DFT results

Task: estimate the CHGNet 0.3.0 (machine-learned potential) result for rhombohedral GaP (R-3m) ((10-10)-plane biaxial strain: -2.4%, cell clamped out of plane).
Answer: strain-induced change in total energy 10.87 meV/atom and mean in-plane normal stress in the tension-positive convention -3.626 GPa

Q: What does MACE-MPA-0 (machine-learned potential) give for orthorhombic NiCu3 (Pmmm) (-3.6% biaxial strain parallel to (001))?
A: The strain-induced change in total energy is 25.96 meV/atom and the mean in-plane normal stress in the tension-positive convention is -10.17 GPa.

Q: What does PET-OMat-S (machine-learned potential) give for FeCo9 (Amm2) (-3% uniaxial strain along [010], other dimensions held)?
A: The strain-induced change in total energy is 8.497 meV/atom and the uniaxial stress (tension positive) is -8.155 GPa.

Task: estimate the PBEsol result for cubic CsTlCl3 (Fm-3m) (uniaxially strained by -1% along [110]).
Answer: strain-induced change in total energy 0.091 meV/atom and uniaxial stress (tension positive) -0.072 GPa

Q: What does PET-MAD-S 1.6 (machine-learned potential) give for Zr3NbN4 (Cmmm) (+3.38% shear strain between [001] and [010])?
A: The strain-induced change in total energy is 3.127 meV/atom and the shear stress τ is 2.505 GPa.

Task: estimate the rigid-ion Morse (force field) result for cubic ordered Mg0.75Zn0.25O (Pm-3m) (+1% biaxial strain parallel to (001)).
Answer: strain-induced change in total energy 1.850 meV/atom and mean in-plane normal stress in the tension-positive convention 3.061 GPa

Task: estimate the PET-MAD-S 1.6 (machine-learned potential) result for hexagonal Cr4GaAlC2 (P-6m2) (+1% biaxial strain parallel to (0001)).
Answer: strain-induced change in total energy 2.625 meV/atom and mean in-plane normal stress in the tension-positive convention 3.545 GPa

Q: What does PET-MAD-S 1.6 (machine-learned potential) give for orthorhombic LiLaPbP2 (Pmmm) (uniaxially strained by -0.75% along [100])?
A: The strain-induced change in total energy is 0.335 meV/atom and the uniaxial stress (tension positive) is -0.678 GPa.